Crystal, Case, Functional, Remark, Thermodynamic threshold (T = 0 K) [eV]
gas-phase dissociative electron attachment e⁻ + NbCl4(NHtBu) → NbCl4⁻ + NHtBu, -, PBE0-D3(BJ)//ωB97X-D3(BJ), not checked against measurements, 0.05
the gas-phase ion-pair formation e⁻ + Ru(NH2)(hfac)(CO)2 → Ru(hfac)(CO)2⁺ + NH2⁻ + e⁻, hfac: hexafluoroacetylacetonato, r²SCAN-D4//ωB97X-D3(BJ), not checked against measurements, 10.15
formation of the TaF3(NiPr2)⁺/F⁻ ion pair (cation rearranged) in electron collisions with free TaF4(NiPr2) molecules, -, r²SCAN-D4//ωB97X-D3(BJ), not checked against measurements, 8.80
gas-phase ion-pair formation e⁻ + SbMe2(NEt2) → SbMe2⁻ + NEt2⁺ (rearranged) + e⁻, -, r²SCAN-D4//ωB97X-D3(BJ), not checked against measurements, 6.42
gas-phase dissociative ionization e⁻ + MnCp(CO)2(NCMe) → MnCp(CO)2⁺ + MeCN + 2 e⁻, NCMe: acetonitrile, B2GP-PLYP-D3(BJ)//ωB97X-D3(BJ), not checked against measurements; a ground state's spin is unsure, 9.02
gas-phase dissociative ionization e⁻ + W(CO)4(PMe3) → W(CO)4⁺ + PMe3 + 2 e⁻, -, r²SCAN-D4//ωB97X-D3(BJ), not checked against measurements, 10.60
gas-phase dissociative ionization e⁻ + SnCl2(OEt) → SnCl2⁺ + OEt + 2 e⁻, -, CCSD(T)//ωB97X-D3(BJ), not checked against measurements; a structure keeps a stray imaginary mode, 11.38
gas-phase dissociative electron capture by Pt(OH)(CF3COCHCOCF3) yielding CF3COCHCOCF3⁻ and neutral Pt(OH), hfac: hexafluoroacetylacetonato, PBE0-D3(BJ)//ωB97X-D3(BJ), not checked against measurements, -0.39
the gas-phase dissociative electron attachment e⁻ + ZrCl4(NH3) → ZrCl4⁻ + NH3, -, CCSD(T)//ωB97X-D3(BJ), not checked against measurements, -0.63
gas-phase ion-pair formation e⁻ + Fe(CO)4(PMe3) → Fe(CO)4⁻ + PMe3⁺ + e⁻, -, B2GP-PLYP-D3(BJ)//ωB97X-D3(BJ), not checked against measurements; the double hybrid and the other functionals disagree; spin-contaminated, 9.75
the gas-phase ion-pair formation e⁻ + Cu(acac)(PMe3) → Cu(acac)⁻ + PMe3⁺ + e⁻, acac: acetylacetonato, PBE0-D3(BJ)//ωB97X-D3(BJ), not checked against measurements, 9.04
gas-phase ion-pair formation e⁻ + ScCl3(NMe3) → ScCl3⁻ + NMe3⁺ + e⁻, -, B2GP-PLYP-D3(BJ)//ωB97X-D3(BJ), not checked against measurements, 7.89
gas-phase dissociative ionization e⁻ + S(OH)(OtBu) → S(OtBu) + OH⁺ + 2 e⁻, -, r²SCAN-D4//ωB97X-D3(BJ), not checked against measurements, 15.97
gas-phase dissociative ionization e⁻ + W(O)Et4 → W(O)Et3⁺ + C2H5 + 2 e⁻, -, PBE0-D3(BJ)//ωB97X-D3(BJ), not checked against measurements, 7.85
gas-phase dissociative ionization e⁻ + Zr(NMe2)2 → Zr(NMe2) + NMe2⁺ (rearranged) + 2 e⁻, -, CCSD(T)//ωB97X-D3(BJ), not checked against measurements; a ground state's spin is unsure, 9.57
gas-phase dissociative ionization e⁻ + AlCl2(iPr-amd) → AlCl(iPr-amd)⁺ + Cl + 2 e⁻, "iPr-amd: N,N'-diisopropylacetamidinato", r²SCAN-D4//ωB97X-D3(BJ), not checked against measurements, 10.79
gas-phase dissociative electron attachment e⁻ + As(NEtMe)2(OH) → As(NEtMe)2 + OH⁻, -, B2GP-PLYP-D3(BJ)//ωB97X-D3(BJ), not checked against measurements, 1.90
gas-phase dissociative electron attachment e⁻ + GaCp3 → GaCp2 + Cp⁻, -, ωB97M-V//ωB97X-D3(BJ), not checked against measurements, 0.74
the gas-phase ion-pair formation e⁻ + AlMe2(NC4H8) → AlMe2⁻ + NC4H8⁺ (rearranged) + e⁻, ligand: pyrrolidino, PBE0-D3(BJ)//ωB97X-D3(BJ), not checked against measurements, 8.32
the gas-phase dissociative ionization e⁻ + AlMe(dmae) → Al(dmae)⁺ + CH3 + 2 e⁻, dmae: 2-dimethylaminoethoxo, CCSD(T)//ωB97X-D3(BJ), not checked against measurements, 8.61
O⁻ + ReF5⁺ ion-pair channel of gas-phase ReOF5 under electron impact, -, CCSD(T)//ωB97X-D3(BJ), not checked against measurements; some of this molecule's thresholds have a large triples correction, 14.07
Ni(OH)(hfac) + e⁻ → Ni(OH) + hfac⁻ (gas-phase DEA), hfac: hexafluoroacetylacetonato, PBE0-D3(BJ)//ωB97X-D3(BJ), not checked against measurements, 0.42
gas-phase dissociative ionization e⁻ + ScCl3(NMe3) → ScCl3 + NMe3⁺ + 2 e⁻, -, B2GP-PLYP-D3(BJ)//ωB97X-D3(BJ), not checked against measurements, 9.68
gas-phase ion-pair formation e⁻ + RuH(iPr-amd)(CO)2 → RuH(iPr-amd)(CO)⁻ + CO⁺ + e⁻, "iPr-amd: N,N'-diisopropylacetamidinato", r²SCAN-D4//ωB97X-D3(BJ), not checked against measurements, 14.88